DFT results

At the ωB97M-V/SMD//B3LYP-D4 with no outer waters level, aqueous [PbCl2(OH)]⁻ (trigonal pyramidal, singlet) shows a lowest Pb–Cl WBI of 0.53, a largest Wiberg index of any bond between lead and chlorine of 0.55 and a Pb–OH Wiberg bond index of 0.56.